Simulation summary

compound	system	theory	remark	result
cyclo[C(CH$_3$)N(CH$_3$)SiHN(CH$_3$)] ring on Ni/Si-terminated NiSi(010) with lattice constants b < a < c	-	r2SCAN+rVV10//rev-vdW-DF2	the same calculation in rev-vdW-DF2 missed its lab check	formation energy (against CH4(g), NH3(g), SiH4(g) and H2(g)) 2.29 eV
oxygen vacancy with incorporated fluorine near the interface between amorphous La$_2$O$_3$ and the amorphous SiO$_2$ beneath it	within non-crystalline SiO$_2$, 0.3 Å from interface no. 1	r2SCAN meta-GGA	one site in one model; not checked against measurements	passivation reaction energy (negative if exothermic) exchanging atoms with F2 molecules (Fermi level at mid-gap of amorphous La2O3) -5.95 eV; passivation reaction energy (negative if exothermic) from HF, releasing 1/2 H2 (Fermi level at mid-gap of amorphous La2O3) -3.14 eV
bare Cu(100)	surface Cu atom (bonded to 8 Cu, and to Cl of the adsorbate; 0.1 Å above the adsorbate-free surface's top heavy atom; one of 2 alike) beside intact adsorbed BCl3, coverage 0.99 per nm²	RPBE ΔSCF on r2SCAN+rVV10 geometries	its lab check passed, but had no case like this	core-level Cu 2p3/2 binding energy (from the Fermi level, calibrated to one measured line) 932.51 eV; core-level Cu 2p3/2 binding-energy shift (relative to the substrate's own line) -0.30 eV
orthorhombic (Pca2_1) HfO$_2$(001) ferroelectric capacitor with W(110) electrodes at zero bias	8 cation planes thick, bcc W strained to fit the film, abrupt single-domain model, polarization counted from cubic fluorite, with 1/2 O added and 1/2 H added for each outermost cation at its top interface, polarized toward the top interface	PBEsol on r2SCAN+rVV10 geometries	not checked against measurements	out-of-plane electric field in the film (negative if it opposes the polarization) 1.4 MV/cm
regular Si-O bond near the interface of nitrided SiO2 on Si0.75Ge0.25(110) strained to Si	0.0 Å into the amorphous SiO2 from interface 1, total charge 0, reaction: among the atoms of Si-O + H2, a step that breaks H-H and forms Si-H and O-H	r2SCAN + transition-state theory with a kT/h prefactor	one path at one site in one model; a more direct path may be much lower; not checked against measurements	log10 of the zero-point-corrected forward rate per second (at 125 °C) -9.4; log10 of the zero-point-corrected forward rate per second (at 400 °C) -0.1; log10 of the zero-point-corrected reverse rate per second (at 125 °C) 7.7; log10 of the zero-point-corrected reverse rate per second (at 400 °C) 10.1
a-InGaO (In:Ga = 2:1)	O atom (bonded to 2 In and 1 Ga; 3.71 Å from the defect) at an O vacancy holding one H (charge -1; as H on metal; the missing O was bonded to 3 In and 1 Ga; nearest metals In at 1.9 Å, Ga at 2.1 Å, In at 2.1 Å, In at 2.6 Å and In at 3.3 Å)	LAK on r2SCAN geometries	such values missed their lab check; a learned potential made the glass; the structure isn't a minimum in HSE06; it may ionize in a larger cell; metals trap two of the electrons, and in HSE06 such forms are almost never as stable as charge +1	quadrupole coupling C_Q of ¹⁷O 4.83 MHz
Hf$_{0.25}$Zr$_{0.75}$O$_2$ with the monoclinic P21/c structure, La acceptors on 12.5% of the cation sublattice, O-site vacancies (3.12%) providing charge compensation	zero stress, one Zr$_{21}$Hf$_7$La$_4$O$_{62}$ special quasirandom structure (SQS)	r2SCAN+rVV10	-	mean Bader charge of La 2.15 e; mean Bader charge of Zr 2.67 e; mean Bader charge of Hf 2.71 e; mean Bader charge of O -1.35 e
α-quartz SiO$_2$(10-10) slab with vicinal silanols at 7.6 per nm²	band of the Si-O stretch of OH bonded to Hf and Si (2 modes per cell) at the reacting site after the step O-H* + HfCl4 → O-HfCl3* + HCl, cell area 1.3 nm²	DFT (PBEsol)	such values missed their lab check in r2SCAN+rVV10; the product may have lower forms	harmonic wavenumber (intensity-weighted mean) 874 cm-1